Q: What does r2SCAN+rVV10 give for Na2TaNbO6 [#148] (uniaxial [0001] strain of -2%) (remark: doubtful)?
A: The orientationally averaged effective hole mass (harmonic average) is 3.522 mₑ.

Task: estimate the DFT (LDA) result for SnHg3Se3Te [#99].
Answer: V/N 24.2 Å³ per atom

Task: estimate the DFT (PBE) result for antifluorite Na2S.
Answer: static relative permittivity 7.0
As measured, it has a static permittivity of 5.

Q: What does PET-OMat-S (machine-learned potential) give for CdHgTe2 [R3m]?
A: The V/N is 36.7 Å³ per atom.

Q: What does PBE0 give for Pb2SnTiO6 [#99]?
A: The calculated band gap is 4.03 eV.

Q: What does DFT (PBEsol) give for Li3Ge [#225]?
A: The density of electronic states g(E) within roughly 0.2 eV on either side of the Fermi level is 0.323 states/eV per atom, the mean Fermi speed is 7.674 10⁵ m/s, the isotropic shear modulus μ (Hill approximation) is 25.43 GPa, the Young's modulus (Voigt–Reuss–Hill average) is 61.31 GPa, the elastic constant C11 is 48.26 GPa and the elastic constant C12 is 27.91 GPa.

Q: What does DFT (r2SCAN) give for Pb3STe2 [#139] (ε_biax = +0.8% in the (001) plane)?
A: The V/N is 32.8 Å³ per atom.

Q: What does r2SCANh give for Sc2YAlO6 [#146]?
A: The calculated band gap is 6.02 eV.

Task: estimate the MACE-MPA-0 (machine-learned potential) result for Sc4InN5 [#166] (ε_biax = -1% in the (0001) plane).
Answer: elastic strain energy 3.433 meV atom⁻¹ and average in-plane stress (tensile positive) -4.745 GPa

Task: estimate the DFT (PBE) result for a sheet of YNbN2Br2 (remark: doubtful: it includes the strain energy of another functional's geometry).
Answer: formation energy -1.40 eV per atom

Task: estimate the MACE-MPA-0 (machine-learned potential) result for GeS [F-43m] (remark: doubtful: it includes the strain energy of another functional's geometry).
Answer: formation energy 0.05 eV per atom
In experiments on GeS (orthorhombic, Pnma), the formation enthalpy is -69 kJ/mol, or -0.358 eV/atom.

Task: estimate the MACE-MPA-0 (machine-learned potential) result for InAl3Sb4 [#25] (ε_biax = -1.5% in the (100) plane).
Answer: V/N 30.7 Å³ per atom